Calculated properties

P63mc BeO(0001)A on P42/m La2Pd2O5(110) was studied in r2SCAN+rVV10, where its work of separation equals 1.60 J/m², its shortest distance across equals 1.64 Å and its interface dipole equals 1.59 eV.
Ir(001) on KBr(001) (rock salt structure) was studied in r2SCAN+rVV10 with HSE06 band edges, where its electron barrier equals 2.76 eV.
TiAl(101) on Ca-ended CaTiO3(010) (orthorhombic perovskite structure) was studied in r2SCAN+rVV10 (remark: this method failed a lab check: a work of adhesion's change between two substrates), where its work of separation equals 1.37 J/m², its work of adhesion (at most twice the metal's surface energy) equals 1.37 J/m² and its contact angle equals 109 degrees.
Within r2SCAN+rVV10 with HSE06 band edges, a TaAs2(20-1)/ferroelectric orthorhombic HfO2(100) stack (remark: this method failed a lab check: a barrier's change between two metals on one substrate) is found to have an electron barrier of 1.81 eV and a hole barrier of 4.23 eV.
Within HSE06+SOC, InGaN (In content 6.25%)/AlGaN (Al content 56.25%) on GaN(0001) (remark: this method failed a lab check: barrier for holes) is found to have a hole barrier from the first layer into the second of 0.429 eV.
a Ho(10-11)/SrZrN2(10-14) stack was studied in r2SCAN+rVV10 with HSE06 band edges (remark: this method failed a lab check: a barrier's change between two metals on one substrate; 4f levels left out), where its electron barrier equals -0.29 eV and its hole barrier equals 1.44 eV.
Within r2SCAN+rVV10, P63/mmc Hf3Al3C5(0001) on P63/mmc SrIn2P2(0001) (remark: this method failed a lab check: work of separation) is found to have a work of separation of 2.06 J/m².
Te_Si substitutional defect at the Si(001)-SiO2 interface, graded-interface model (1.69×10¹⁴ per cm²) was studied in HSE06 (remark: another sort of site lies lower; a lone dopant may differ; an idealized interface; this method failed its lab check), where its segregation energy (from the interior of Si) equals -0.88 eV and its potential step from the dopant (rise of SiO2's bands against Si's) equals -0.11 eV.
Within r2SCAN+rVV10, TiN(110)/single-layer ZrSe2 is found to have a unrelaxed work of separation of 1.549 J/m², a spacing of 2.504 Å, a work function of the contact of 3.071 eV and a change of vacuum level on adding the sheet of 1.910 eV.
a film of YPt3(100) on AgIn5Se8(001) was studied in r2SCAN+rVV10 (remark: this method failed a lab check: work of separation), where its work of separation equals 1.65 J/m².
a film of RhSn on CdZnTe2(110) was studied in r2SCAN with HSE06 band edges (remark: this method failed its lab check), where its electron barrier equals 0.70 eV and its hole barrier equals 0.78 eV.
Within r2SCAN+rVV10, a film of ThIr5(10-10) on PbSe(111) (remark: this method failed a lab check: work of separation) is found to have a work of separation of 1.77 J/m².
Within r2SCAN+rVV10, a film of Ga2AsP(001) [zincblende (100)] on SrS2(112) is found to have a work of separation of 0.95 J/m², a shortest distance across of 2.29 Å and an interface dipole of 1.36 eV.
W(110) in contact with ZnF2(110) (rutile structure) was studied in r2SCAN+rVV10 (remark: this method failed a lab check: a work of adhesion's change between two substrates), where its work of separation equals 1.00 J/m², its work of adhesion (at most twice the metal's surface energy) equals 1.00 J/m² and its contact angle equals 138 degrees.
a film of Pt2Sn3 on AlGaN2(0001) was studied in r²SCAN, where its interface energy equals 1.46 J/m².
Within r2SCAN+rVV10, CuZn(110) in contact with SnO2-terminated BaSnO3(001) (cubic perovskite structure) is found to have a spacing of 2.00 Å.
Within r²SCAN, a film of ScPt on 3C-SiC(001) is found to have an interface energy of 1.24 J/m².
amorphous Y0.7Tb0.3O1.09N0.27 on 4H-SiC was studied in dielectric-dependent PBE0 (remark: a learned potential made the glass; 4f levels left out), where its calculated insulator gap equals 3.841 eV.
Within r2SCAN+rVV10 with HSE06 band edges, an Ir(100)/NiO(100) stack (remark: this method failed a lab check: a barrier's change between two metals on one substrate) is found to have an electron barrier of 2.81 eV and a hole barrier of 1.82 eV.
Within r2SCAN+rVV10, a film of PtIn2(111) on VIr3(111) is found to have a work of separation of 2.88 J/m², a shortest distance across of 2.74 Å and a contact potential of -1.33 eV.
Within r2SCAN+rVV10 with dielectric-dependent hybrid r2SCAN band edges, the cubic CdSe(110)/CdZnTe2(100) [zincblende (110)] heterojunction, fit 3 (remark: this method missed its lab check) is found to have a valence offset (film less substrate) of -0.81 eV and a conduction offset (film less substrate) of -0.86 eV.
Pnma ThS2(001) on C2/m HgCdO2(100) was studied in r2SCAN+rVV10, where its work of separation equals 0.89 J/m², its shortest distance across equals 2.08 Å and its interface dipole equals -0.30 eV.
Within r2SCAN+rVV10 with HSE06 band edges, the ZnPdF6(11-20)/Y2GeO5(110) heterojunction is found to have a valence offset (film less substrate) of -1.61 eV and a conduction offset (film less substrate) of -3.57 eV.
Within r²SCAN, WSi2(110)/Si(111) contact with In dopant atoms on interfacial Si sites (1.95×10¹⁴ per cm²) (remark: an idealized interface; this method failed its lab check) is found to have an electron barrier of 0.45 eV and a hole barrier of 0.33 eV.